Task: estimate the optB88-vdW//rev-vdW-DF2 result for the surface reaction RhF₅_ads → RhF₄_ads + F_ads on single-crystal Rh(111) (remark: this method puts whole depositions too far uphill).
Answer: energy change of the surface reaction, each species adsorbed on its own -0.74 eV

Task: estimate the r2SCAN+rVV10 result for the reaction GeH4 → GeH3* + H* (with the H going to the surface's N or O, opening one of the surface's Si-N bonds) on amorphous Si₂N₂O substrate exposing 1.7 NH₂, 3.4 OH and 3.4 NH sites per square nanometer (1.18 nm² cell) (remark: not checked against measurements; its edge-sharing tetrahedra may be unusually reactive; one patch of a glass that a learned potential made; the slab has a lower form).
Answer: reaction energy from the separated reactants to the adsorbed products -0.15 eV

Q: What does r2SCAN+rVV10//rev-vdW-DF2 give for the elementary step Ti(NH₃)I₄* → Ti(NH₂)I₄* + H* at the N/Ti-terminated (100) surface of TiN (remark: this method puts whole depositions too far uphill)?
A: The energy change of the surface reaction, each species adsorbed on its own is 0.80 eV.

Q: What does r2SCAN+rVV10//rev-vdW-DF2 give for the surface reaction CH₃CH₂CH₃_ads → CH₃CH₂CH₂_ads + H_ads on single-crystal Co(0001) (remark: not checked against measurements)?
A: The energy change of the surface reaction, each species adsorbed on its own is -0.18 eV.

Task: estimate the r2SCAN+rVV10//rev-vdW-DF2 result for H₂* → 2 H* on C₂H₅-precovered Ru(101̄5) (5.9 C₂H₅/nm²) (1.35 nm² cell) (remark: not checked against measurements; the layer rearranges into a lower form than its reference; it may split as it lands; the search may have missed a lower arrangement of the layer).
Answer: energy change of the surface reaction, each species adsorbed on its own -1.01 eV

Q: What does rev-vdW-DF2//r2SCAN+rVV10 give for the reaction [C4H9O3P]H* + MoO2Cl2 → [C4H9O3P]MoO2Cl* + HCl at a full inhibitor layer of butylphosphonic acid (bound by BuPO3H2 + OH* → PC4H10O3* + H2O; 3.4 per nm²) on amorphous SiO2 with 4.1 OH per nm² (1.45 nm² cell) (remark: not checked against measurements; a chelated product may be lower; one patch of a glass that a learned potential made; the slab has a lower form)?
A: The reaction energy from the separated reactants to the adsorbed products is -0.24 eV and the ΔE, separated reactants → separated products is -0.15 eV.

Q: What does optB88-vdW//rev-vdW-DF2 give for the surface reaction CH₃NH_ads → CH₂NH_ads + H_ads on single-crystal W(110) (remark: not checked against measurements)?
A: The energy change of the surface reaction, each species adsorbed on its own is -0.54 eV.

Q: What does r2SCAN+rVV10//rev-vdW-DF2 give for the surface reaction CH₃_ads → CH₂_ads + H_ads on single-crystal Ir(111) (remark: not checked against measurements)?
A: The energy change of the surface reaction, each species adsorbed on its own is -0.17 eV.

Task: estimate the HSE06-D3(BJ)//r2SCAN+rVV10 result for the etch step (*N)3SiF + H2O(g) → (*N)2SiF(OH) + *NH (H2O breaking the Si-N back bond) on amorphous Si3N4 with 4.3 NH2 and 4.3 NH per nm² (at a site where one Si atom starts bonded to F at 1.59, N at 1.73, N at 1.76, N at 1.78 Å, 1.16 nm² cell) (remark: not checked against measurements; its edge-sharing tetrahedra may be unusually reactive; one patch of a glass that a learned potential made; one site of one small amorphous model; the surface is metastable, as it has a lower form).
Answer: reaction energy relative to the separated reactants -1.55 eV

Q: What does r2SCAN+rVV10//rev-vdW-DF2 give for C₂H₄(ads) → CH₂CH(ads) + H(ads) on Si-terminated Mo₅Si₃(110) (remark: not checked against measurements)?
A: The energy change of the surface reaction, each species adsorbed on its own is 0.25 eV.

Q: What does rev-vdW-DF2//r2SCAN+rVV10 give for the reaction [C5H7O2]* + Mo(PhEt)2 → [C5H7O2]Mo(PhEt)* + PhEt (Mo(PhEt)2 = bis(ethylbenzene)molybdenum) at a full inhibitor layer of acetylacetone (enol) (bound by Hacac → C5H7O2* + ½ H2; 3.3 per nm²) on pristine Mo(110) (1.54 nm² cell) (remark: not checked against measurements)?
A: The ΔE, separated reactants → separated products is 1.67 eV.

Q: What does rev-vdW-DF2 give for breakdown of SiF₃N(CH₃)₂ already adsorbed on Ni/Si-terminated NiSi(111) into N(CH₃)₂* and SiF₃* (remark: not checked against measurements)?
A: The energy change of the surface reaction, each species adsorbed on its own is -0.78 eV.

Task: estimate the optB88-vdW//rev-vdW-DF2 result for the reaction Al(Me-amd)I* → AlI* + Me-amd* on Al/Co-terminated CoAl(110) (Me-amd: N,N'-dimethylacetamidinate) (remark: this method puts whole depositions too far uphill; a bond is so stretched that an adsorbate may be little more than its pieces).
Answer: energy change of the surface reaction, each species adsorbed on its own 0.71 eV

Task: estimate the r2SCAN+rVV10 result for the reaction O-H* + HfCl4 → O-HfCl3* + HCl (first ligand exchange) on amorphous InGaZnO₄ surface with an OH density of 6.9 nm⁻² (1.16 nm² cell) (remark: not checked against measurements; one patch of a glass that a learned potential made).
Answer: energy of reaction between isolated reactants and isolated products -1.42 eV, E(adsorbed products) − E(separated reactants), before desorption -1.89 eV and energy required to desorb the gaseous product 0.46 eV

Task: estimate the r2SCAN+rVV10//rev-vdW-DF2 result for CCHCHCCHC(ads) → CCHCHC(ads) + CHC(ads) on Ni(111) (remark: not checked against measurements).
Answer: energy change of the surface reaction, each species adsorbed on its own 0.06 eV

Task: estimate the rev-vdW-DF2 result for Br loss from adsorbed Mo(NH)Br₃ to give Mo(NH)Br₂* and Br* on β-Mo₂N(001) with Mo/N termination (remark: this method puts whole depositions too far uphill; the program warned about an electronic state).
Answer: energy change of the surface reaction, each species adsorbed on its own -0.03 eV